Compound & Case & Method & Remark & Result \\
\hline
O interstitial defect in amorphous InGaZnO$_4$, cooling rate = 3 K/ps & charge -2, as an oxide ion, with O bonded to Ga at 1.82 Å, Zn at 2.03 Å, In at 2.17 Å & r²SCAN & a learned potential made the glass & ω$_{max}$ of the defect (harmonic, host fixed) 634 cm^-1; Bader charge on that O atom -1.30 e \\
one added water molecule (whole or as two hydroxyls) in amorphous In-Ga-Zn oxide (In:Ga:Zn = 10:1:1) & charge 0, as two hydroxyls, with O bonded to In at 2.24 Å, In at 2.24 Å, In at 2.25 Å, and O bonded to Zn at 1.95 Å, In at 2.15 Å & r²SCAN & a learned potential made the glass & ω$_{max}$ of the defect (harmonic, host fixed) 3486 cm^-1; avg. Bader charge per atom of that O -1.27 e \\
substitutional F at the O site in a-InGaZnO with In:Ga:Zn = 2:1:2 & charge +1, as a fluoride ion, with F bonded to Ga at 1.83 Å, Ga at 2.14 Å, In at 2.42 Å & r²SCAN & a learned potential made the glass & ω$_{max}$ of the defect (harmonic, host fixed) 530 cm^-1; Bader charge on that F atom -0.79 e \\
F interstitial in amorphous In-Zn-O (In:Zn = 1:1) & charge -1, as a fluoride ion, with F bonded to Zn at 2.10 Å, Zn at 2.11 Å, In at 2.29 Å & r²SCAN & a learned potential made the glass & ω$_{max}$ of the defect (harmonic, host fixed) 344 cm^-1; Bader charge on that F atom -0.81 e \\
one Cl atom replacing one O atom in amorphous Ga-Zn oxide (Ga:Zn atomic ratio 1:5) & charge +1, as a chloride ion, with Cl bonded to Ga at 2.24 Å, Ga at 2.53 Å, Zn at 2.63 Å & r²SCAN & a learned potential made the glass & ω$_{max}$ of the defect (harmonic, host fixed) 314 cm^-1; Bader charge on that Cl atom -0.64 e \\
substitutional F at the O site in a-InGaZnO with In:Ga:Zn = 1:3:6 & charge +1, as a fluoride ion, with F bonded to Zn at 1.97 Å, Zn at 1.99 Å, In at 2.51 Å & r²SCAN & a learned potential made the glass; a lower form of another sort isn't counted & ω$_{max}$ of the defect (harmonic, host fixed) 420 cm^-1; Bader charge on that F atom -0.80 e \\
oxygen interstitial (O_i) in a-In-Ga-Zn-O with In:Ga:Zn = 3:1:1 & charge -2, as an oxide ion, with O bonded to In at 2.07 Å, In at 2.12 Å, In at 2.16 Å & r²SCAN & a learned potential made the glass & ω$_{max}$ of the defect (harmonic, host fixed) 575 cm^-1; Bader charge on that O atom -1.27 e \\
substitutional N at the O site in a-InGaZnO with In:Ga:Zn = 2:2:1 & charge -1, as a nitride ion, with N bonded to Ga at 1.87 Å, Zn at 1.99 Å, Zn at 2.01 Å, In at 2.20 Å & r²SCAN & a learned potential made the glass & ω$_{max}$ of the defect (harmonic, host fixed) 692 cm^-1; Bader charge on that N atom -1.56 e \\
interstitial O in amorphous In-Ga-Zn oxide (In:Ga:Zn = 3:2:1) & charge -2, as an oxide ion, with O bonded to Ga at 1.95 Å, Zn at 2.01 Å, In at 2.23 Å, Zn at 2.39 Å & r²SCAN & a learned potential made the glass & ω$_{max}$ of the defect (harmonic, host fixed) 539 cm^-1; Bader charge on that O atom -1.31 e \\
one N atom replacing one O atom in amorphous In-Zn oxide (In:Zn atomic ratio 2:1) & charge -1, as a nitride ion, with N bonded to In at 2.09 Å, In at 2.10 Å, In at 2.11 Å, In at 2.22 Å & r²SCAN & a learned potential made the glass & ω$_{max}$ of the defect (harmonic, host fixed) 721 cm^-1; Bader charge on that N atom -1.54 e \\
F on O's site in amorphous In-Ga-Zn oxide (In:Ga:Zn = 2:1:1) & charge +1, as a fluoride ion, with F bonded to Ga at 1.98 Å, Ga at 2.02 Å, In at 2.25 Å, Zn at 2.31 Å & r²SCAN & a learned potential made the glass & ω$_{max}$ of the defect (harmonic, host fixed) 413 cm^-1; Bader charge on that F atom -0.80 e \\
one F atom replacing one O atom in amorphous In-Zn oxide (In:Zn atomic ratio 5:1) & charge +1, as a fluoride ion, with F bonded to Zn at 2.04 Å, Zn at 2.09 Å, In at 2.12 Å & r²SCAN & a learned potential made the glass & ω$_{max}$ of the defect (harmonic, host fixed) 394 cm^-1; Bader charge on that F atom -0.79 e \\
substitutional N at the O site in a-InGaZnO with In:Ga:Zn = 2:1:3 & charge -1, as a nitride ion, with N bonded to Ga at 1.92 Å, Zn at 2.06 Å, In at 2.16 Å, In at 2.16 Å & r²SCAN & a learned potential made the glass & ω$_{max}$ of the defect (harmonic, host fixed) 633 cm^-1; Bader charge on that N atom -1.57 e \\
one F atom replacing one O atom in amorphous In-Zn oxide (In:Zn atomic ratio 1:5) & charge +1, as a fluoride ion, with F bonded to Zn at 2.02 Å, Zn at 2.02 Å, Zn at 2.26 Å, Zn at 2.27 Å & r²SCAN & a learned potential made the glass & ω$_{max}$ of the defect (harmonic, host fixed) 360 cm^-1; Bader charge on that F atom -0.80 e \\
substitutional N at the O site in a-InGaZnO with In:Ga:Zn = 4:1:1 & charge -1, as a nitride ion, with N bonded to Ga at 2.03 Å, Zn at 2.22 Å, In at 2.34 Å, In at 2.39 Å, In at 2.40 Å, In at 2.58 Å & r²SCAN & a learned potential made the glass & ω$_{max}$ of the defect (harmonic, host fixed) 521 cm^-1; Bader charge on that N atom -1.63 e \\
F on O's site in amorphous Ga2O3 & charge +1, as a fluoride ion, with F bonded to Ga at 1.93 Å, Ga at 1.97 Å & r²SCAN & a learned potential made the glass & ω$_{max}$ of the defect (harmonic, host fixed) 443 cm^-1; Bader charge on that F atom -0.80 e \\